First-principles data

the (107) Ir4GaAl2 surface (space group I4/mmm) was studied in r2SCAN meta-GGA, where its surface energy equals 1.87 J/m2. the (001) PoTeSe surface (space group P2_1/m) was studied in r²SCAN+rVV10, where its surface energy equals 0.20 J/m2. Within r2SCAN meta-GGA, the (102) FeNi5Ge2 surface (space group I4_1/amd) is found to have a surface energy of 1.49 J/m2. Within r2SCAN meta-GGA, the (110) surface of Mn5BeB2 (space group I4/mcm) is found to have a surface energy of 2.53 J/m2. the (301) LiTaNb2N4 surface (space group Pmma) was studied in r2SCAN meta-GGA, where its surface energy equals 2.35 J/m2. the (010) Sc3Co4Pd2In2Sn surface (space group Immm) was studied in r2SCAN meta-GGA, where its surface energy equals 1.48 J/m2. Within r2SCAN meta-GGA, the (0001) In7V4Se14 surface (space group P3) is found to have a surface energy of 0.04 J/m2. the (112) Li2MnN2 surface (space group P4_2/nmc) was studied in r2SCAN meta-GGA (remark: perhaps lowered by a distortion), where its surface energy equals 0.42 J/m2. Within r2SCAN meta-GGA, the (110) CuBeTiPN4 surface (space group I-4) is found to have a surface energy of 2.52 J/m2. Within r²SCAN+rVV10, the (100) surface of rock-salt SnS (space group Fm-3m) is found to have a surface energy of 0.30 J/m2. the (101) Cs3(AsF6)F surface (space group P4/mbm) was studied in r²SCAN+rVV10 (remark: perhaps lowered by a distortion), where its surface energy equals 0.10 J/m2. Within r2SCAN meta-GGA, the (001) tetragonal diiron boride surface (space group I4/mcm) is found to have a surface energy of 2.80 J/m2. Within r²SCAN+rVV10, the (0001) surface of LiScTe2 (space group P-3m1) is found to have a surface energy of 0.49 J/m2. the (11-22) MnFeAs surface (space group P-62m) was studied in r2SCAN meta-GGA, where its surface energy equals 1.09 J/m2. Within r2SCAN meta-GGA, the (40-1) NaBa2B17C surface (space group Cm) (remark: may be polar) is found to have a surface energy of 1.86 J/m2. Within r2SCAN meta-GGA, the (2-1-16) surface of MnCr2VTe6 (space group R-3) is found to have a surface energy of 0.39 J/m2.